Simulation summary

We ran r²SCAN ΔSCF on r²SCAN+rVV10 geometries on a Sb atom (in C5H14OSbSiTe; bonded to O and Te, and to O of the surface) of the adsorbed product of the step O-Sb(OEt)2* + Te(SiMe3)2 → O-Sb(OEt)(Te(SiMe3))* + SiMe3(OEt) (earlier: Sb(OEt)3 binds at O-H and loses OEt as EtOH) on α-cristobalite SiO2(101) with 4.9 Q³ silanols/nm² (0.61 nm⁻² coverage) (remark: not checked against measurements; the product may have lower forms) and found that its initial-state part of the Sb 3d5/2 shift (relative to Sb bonded to 3 O in gaseous Sb(OEt)3) is 0.96 eV.